vdW-DF2 gives (CH3)2NH adsorbed on the clean Cu(100) surface (coverage 0.99 per nm², intact) a length of the shortest adsorbate-to-surface N-Cu bond of 2.23 angstrom.